Computed values

r2SCAN+rVV10 gives wurtzite-structure AlN containing 16.7 at.% zinc and 16.7 at.% titanium relative to total cations ((0001) film, +3% epitaxial strain, one Al32Zn8Ti8N48 SQS supercell) an average QTAIM atomic charge of Al of 2.50 e. r2SCAN+rVV10 predicts that zinc blende AlN with Sr on 8.33% of the cation sites and Hf on 8.33% of the cation sites (stress-free, one quasi-random Al40Sr4Hf4N48 cell) has an average QTAIM atomic charge of Al of 2.48 e, an average QTAIM atomic charge of Hf of 2.30 e, an average QTAIM atomic charge of Sr of 1.41 e and an average QTAIM atomic charge of N of -2.38 e. r2SCAN+rVV10 gives h-BN-like Al0.67Sc0.33N with 16.7% Y substitution on the cation sublattice, layers constrained to be planar (in-plane lattice fixed to that of wurtzite (0001) at 0% biaxial strain, one Al24Sc16Y8N48 special quasirandom structure) an average QTAIM atomic charge of Al of 2.50 e, an average QTAIM atomic charge of Sc of 1.86 e, an average QTAIM atomic charge of Y of 1.94 e and an average QTAIM atomic charge of N of -2.19 e. r2SCAN+rVV10 predicts that rocksalt-structured Al0.67Sc0.33N with 2.08% of its cation sites taken by Zn and 2.08% by Si (no applied stress, one SQS realization with cell contents Al30Sc16SiZnN48) has an average QTAIM atomic charge of Al of 2.52 e, an average QTAIM atomic charge of Sc of 1.89 e, an average QTAIM atomic charge of Zn of 1.16 e, an average QTAIM atomic charge of Si of 3.09 e and an average QTAIM atomic charge of N of -2.30 e.